First-principles data

formula  symmetry  case  method  result
GeSb2Se4  I-4m2  -  PBEsol  density 5.928 g/cm³; average distance from each atom to its closest neighbor 2.787 Å; lattice parameter a 5.641 Å; c-axis lattice parameter 11.13 Å; first-shell ⟨d⟩ at the Se site 2.814 Å
TaAlN2  P-6  -  PBEsol  density 9.342 g/cm³; average distance from each atom to its closest neighbor 2.051 Å; lattice parameter a 5.104 Å; c-axis lattice parameter 5.577 Å; mean Al-site bond distance (CN = 6) 2.083 Å
ordered Ba$_{0.5}$Sr$_{0.5}$ZrO$_3$  Fm$\bar{3}$m, No. 225  -  r2SCAN  density 5.726 g/cm³; average distance from each atom to its closest neighbor 2.263 Å; lattice parameter a 8.358 Å; mean Zr-site bond distance (CN = 6) 2.090 Å
AgAl$_9$IrRu  P4mm, No. 99  -  PBEsol  density 5.996 g/cm³; average distance from each atom to its closest neighbor 2.703 Å; lattice parameter a 3.892 Å; c-axis lattice parameter 11.78 Å; mean Ru-site bond distance (CN = 12) 2.719 Å
CaO$_6$PbTi$_2$  I$\bar{4}$2m, No. 121  -  LDA  density 6.460 g/cm³; average distance from each atom to its closest neighbor 2.050 Å; lattice parameter a 5.379 Å; c-axis lattice parameter 7.802 Å; mean Pb-site bond distance (CN = 12) 2.726 Å
Mg2GeZnO4  P4mm  -  PBEsol  density 4.644 g/cm³; average distance from each atom to its closest neighbor 2.080 Å; lattice parameter a 2.977 Å; c-axis lattice parameter 10.11 Å; mean Ge-site bond distance (CN = 6) 2.332 Å
C$_2$Si  P3m1, No. 156  -  PBE  density 3.202 g/cm³; average distance from each atom to its closest neighbor 1.726 Å; lattice parameter a 2.942 Å; c-axis lattice parameter 7.212 Å; mean C-site bond distance (CN = 4) 1.782 Å
Hf$_3$S$_4$Se$_2$  P$\bar{3}$m1, No. 164  -  PBE+D3(BJ)  density 6.737 g/cm³; average distance from each atom to its closest neighbor 2.584 Å; lattice parameter a 3.642 Å; c-axis lattice parameter 17.63 Å; mean Hf-site bond distance (CN = 6) 2.584 Å
MnSiZr  Pnma, No. 62  spins alternating (010) planes  PBEsol  density 6.360 g/cm³; average distance from each atom to its closest neighbor 2.499 Å
Au2CuIn  P3m1  -  PBEsol  density 13.98 g/cm³; average distance from each atom to its closest neighbor 2.714 Å; lattice parameter a 3.006 Å; c-axis lattice parameter 8.684 Å; mean Cu-site bond distance (CN = 12) 2.836 Å
CoMnPt$_6$  R$\bar{3}$m, No. 166  -  PBEsol  density 18.32 g/cm³; average distance from each atom to its closest neighbor 2.643 Å; lattice parameter a 4.354 Å; c-axis lattice parameter 21.28 Å; mean Pt-site bond distance (CN = 8) 2.664 Å
Cu2ZnPbS4  Pmn21  -  PBEsol  density 5.426 g/cm³; average distance from each atom to its closest neighbor 2.316 Å; lattice parameter a 7.693 Å; lattice parameter b 6.633 Å; c-axis lattice parameter 6.333 Å; mean Pb-site bond distance (CN = 4) 2.601 Å
AuC$_4$IrRb$_4$  P$\bar{3}$m1, No. 164  -  PBE  density 4.675 g/cm³; average distance from each atom to its closest neighbor 2.201 Å; lattice parameter a 5.524 Å; c-axis lattice parameter 10.47 Å; mean Ir-site bond distance (CN = 2) 1.963 Å
GeO$_8$Ta$_2$Zr  P$\bar{4}$m2, No. 115  -  PBE  density 8.020 g/cm³; average distance from each atom to its closest neighbor 2.072 Å; lattice parameter a 3.545 Å; c-axis lattice parameter 10.77 Å; mean Ge-site bond distance (CN = 4) 2.233 Å
WGeO4  P213  -  r2SCAN  density 5.536 g/cm³; average distance from each atom to its closest neighbor 1.809 Å; lattice parameter a 7.272 Å; minimum W–neighbor distance d$_{min}$ 1.745 Å
HgCd4S3Se2  R3m  -  PBEsol  density 5.704 g/cm³; average distance from each atom to its closest neighbor 2.553 Å; lattice parameter a 4.205 Å; c-axis lattice parameter 51.57 Å; mean Cd-site bond distance (CN = 4) 2.570 Å